Calculated properties

Formula, System, Theory, Remark, Result
Si–N bond cleavage in Si(NH2)3-NHSi(NH2)3 (silicon nitride cluster model) via acid hydrolysis with aqueous H3O⁺, "with 3 extra explicit water molecules and 1 M etchant, via an associative route other than the lowest route identified", LC-ωPBE-D3(BJ)/SMD//B3LYP-D4, this method missed its lab check; ωB97M-V's Si-N barriers are far below those from measured etch rates, "free energy of activation ΔG_act (25 °C, max. rise from reactants or any prior minimum) 58.1 kJ mol⁻¹"
aqueous-phase scission of the silicon–oxygen bond in Si(OH)2F-OSiH3 (a molecular model for SiO2) by the HF2⁻ ion, "associative attack at 1 molar etchant, with 3 more water molecules included explicitly", r2SCAN-D4/SMD//B3LYP-D4, this method missed its lab check, "free energy of activation ΔG_act (25 °C, max. rise from reactants or any prior minimum) 32.5 kJ mol⁻¹; common logarithm of the transition-state theory (TST) rate per bond per second in 1 molar etchant at 25 °C 7.1"
aqueous-phase peracetic acid oxidation of the Ge-Sn bond in a GeF3-SnH3 cluster representing GeSn, "extra explicit H2O: 3, etchant: 1 mol/L, reaction type: multistep oxidation", PBE0-D3(BJ)/SMD//B3LYP-D4, this method missed its lab check, "ΔG‡(25 °C, largest rise from reactants or any earlier minimum, incl. off-path) 83.0 kJ mol⁻¹; common logarithm of the transition-state theory (TST) rate per bond per second in 1 molar etchant at 25 °C -1.7"
aqueous cleavage of the As-O bond of As(OH)2-OAs(OH)2 (a cluster model of the native oxide of a III-V compound of As) by HF, "second alternative to the lowest reaction path found, via an associative mechanism, 3 extra explicit waters, c(etchant) = 1 mol/L", LC-ωPBE-D3(BJ)/SMD//B3LYP-D4, this method missed its lab check, "free energy of activation ΔG_act (25 °C, max. rise from reactants or any prior minimum) 83.2 kJ mol⁻¹"